First-principles data

| compound | symmetry | system | method | E$_{ads}$(N) from an ML potential on its own relaxed geometry without DFT relaxation [eV] | E$_{ads}$(O) from an ML potential on its own relaxed geometry without DFT relaxation [eV] | E$_{ads}$(N) − E$_{ads}$(O) from an MLIP (MLIP-relaxed structure, no DFT relaxation) [eV] |
|---|---|---|---|---|---|---|
| LaMoO3 | Pnma | (121) surface, slab: large | learned potential, on a structure that it relaxed and DFT didn't | -2.13 | -2.25 | 0.13 |